Ni2 Si2 Zr1(100) in P4/nmm, 7.6 Å thick by WC (remark: doubtful: it includes the strain energy of another functional's geometry) -> γ$_{surf}$ 2.1 J m⁻²
Al1 Au1 C2 Nb4 in P$\bar{6}$m2 by r2SCAN meta-GGA -> lattice parameter a 3.146 angstrom, lattice constant c 13.81 angstrom, volumetric mass density 8.690 g cm⁻³, average nearest-neighbor distance 2.355 angstrom, shortest interatomic distance d$_{min}$ 2.169 angstrom
Co5 Ru3 in Pmm2 by BEEF-vdW -> D(E) averaged from about 0.4 eV below to about 0.4 eV above E$_F$ 1.187 states/eV per atom, spin polarization near E$_F$ -21.69 %, maximum local spin moment 1.722 μB
ordered In$_{0.6}$Al$_{0.4}$Sb(11$\bar{2}$0) in R3m, 4.5 Å thick by DFT (PBEsol) -> CBM depth below vacuum 3.8 eV
Ag1 Hg1 I1 S1 in Pmma by HSE06 hybrid DFT -> calculated widest DOS gap near the Fermi level E$_F$ 2.284 eV, calculated gap between the highest occupied and lowest unoccupied levels 2.284 eV
TaNb2Mo5 in I4/mmm, (100) surface, 4.5 Å film by HSE12s (remark: doubtful: it includes the strain energy of another functional's geometry) -> γ$_{surf}$ 3.1 J m⁻²
rock-salt ScN in Fm$\bar{3}$m, neutral N self-interstitial (N$_\text{i}$), supercell of 32 atoms, under scandium-rich conditions by r2SCAN meta-GGA (remark: doubtful: a missing or small moment may come from starting with too little spin, or none) -> energy of formation 8.7 eV
Co4 Fe3 Mn1 Ni8 in Pmm2 by BLYP (remark: doubtful: it includes the strain energy of another functional's geometry) -> E$_f$ 0.0 eV per atom
ordered Sn$_{0.1}$Ge$_{0.3}$Si$_{0.6}$ in Cm, neutral Si vacancy (V$_\text{Si}$) (site 6 of 6), 30-atom supercell by WC (remark: doubtful) -> total magnetic moment per cell 0.489 μB, maximum local spin moment 0.033 μB
As1 Ge1 N1 Sr2(010) in P2$_1$/m, 5.9 Å thick by mBEEF -> ionization energy 3.2 eV
Au1 S2 Sc4 Se1 in P2/m, neutral antisite Se on the S sublattice (Se$_\text{S}$) (site 1 of 2), supercell size: 32 atoms, reference: pure elements by DFT (PBEsol) -> energy of formation 0.7 eV
As4 Ga7 P1 Sb2 in C2, neutral antisite As on the Sb sublattice (As$_\text{Sb}$) (site 2 of 2), supercell size: 28 atoms, reference: pure elements by optB86b-vdW (remark: doubtful: it includes the strain energy of another functional's geometry) -> energy of formation -0.6 eV